Calculated properties

Q: What does HSE06 give for the (110) surface of NaCl-type calcium telluride (terminated by CaTe over CaTe, from the bulk band edges)?
A: The E_vac − E_VBM is 5.00 eV.

Q: What does r²SCAN give for the (110) surface of ordered Ba0.5Sr0.5TiO3 [I4mm, #107] (terminated by BaSrO2 over Ti2O4, from the bulk band edges)?
A: The E_vac − E_VBM is 3.31 eV.

Q: What does r²SCAN give for the (100) surface of Mg4N12OP6 [I-43m, #217] (terminated by a half layer of P over Mg2N4, from the bulk band edges)?
A: The E_vac − E_VBM is 6.52 eV.

Q: What does HSE06 give for the (30-1) surface of As2O3 (arsenic trioxide) [P21, #4] (terminated by O over O and AsO, from the bulk band edges)?
A: The E_vac − E_VBM is 6.56 eV.

Task: estimate the HSE06 result for the (100) surface of ordered BaHf0.25Ti0.75O3 [I4mm, #107] (terminated by HfTi3O8 over Ba4O4, from the bulk band edges).
Answer: E_vac − E_VBM 7.21 eV

Q: What does r²SCAN give for the (100) surface of spinel FeRh2S4 (terminated by Fe over 2 S, from the bulk band edges)?
A: The E_vac − E_VBM is 5.39 eV.

Q: What does r²SCAN give for the (100) surface of Mg2NF [I41/amd] (ending in Mg2NF over Mg2NF, from the bulk band edges)?
A: The E_vac − E_VBM is 4.29 eV.

Task: estimate the HSE06 result for the (110) surface of ZnAl2Se4 [Fd-3m] (ending in half a plane of Se over half a plane of Al, half a plane of Se and ZnAlSe2, from the bulk band edges).
Answer: E_vac − E_VBM 6.87 eV

Q: What does r²SCAN give for the (31-1) surface of KTlO [C2/m] (ending in KTlO over KTlO, from the bulk band edges)?
A: The E_vac − E_VBM is 3.40 eV.

Q: What does r²SCAN give for the (11-20) surface of ZnSe (zinc selenide) [R3m, #160] (terminated by ZnSe over ZnSe, from the bulk band edges)?
A: The E_vac − E_VBM is 5.94 eV.
Experiment gives ZnSe (phase not stated) an ionisation energy of 6.82 eV (photothreshold).

Q: What does HSE06 give for the (010) surface of Aurivillius-phase Bi2O9W2 [Pbcn, #60] (terminated by 2 O over 4 O, from the bulk band edges)?
A: The E_vac − E_VBM is 8.06 eV.

Q: What does r²SCAN give for the (010) surface of BaCuO2 [Cmcm] (ending in Ba over 2 O, from the bulk band edges)?
A: The E_vac − E_VBM is 2.77 eV.